r2SCAN+rVV10 predicts that a top Al atom (originally bonded to 2 O and 2 F) carrying 1 C2H5 (the surface has 1 F fewer) on amorphous Al2O3 with 7.2 F/nm² (1.11 nm² cell) (remark: one patch of a glass that a learned potential made; the surface is metastable, as it has a lower form) has a Bader charge of the Al atom of 2.51 e, a total Bader charge of the ligands of -0.73 e, an outward displacement of the Al atom of 0.05 Å, a length of the Al atom's shortest bond to the surface of 1.79 Å and a number of the Al atom's remaining bonds to the surface of 3.
r2SCAN+rVV10 gives a top Al atom (originally bonded to 5 F) carrying 1 acac (the surface has 1 F fewer) on α-AlF3(01-12), five-coordinated site (1.92 nm² cell) a Bader charge of the Al atom of 2.66 e, a total Bader charge of the ligands of -0.81 e, an outward displacement of the Al atom of 0.23 Å, a length of the Al atom's shortest bond to the surface of 1.79 Å and a number of the Al atom's remaining bonds to the surface of 5.
r2SCAN meta-GGA gives Al on the Zr site in HZO (P-1) (an ordered alloy) a Bader charge of the Al atom (defect charge +1) of 2.60 e and a Bader charge of the Al atom (defect charge -1) of 2.59 e.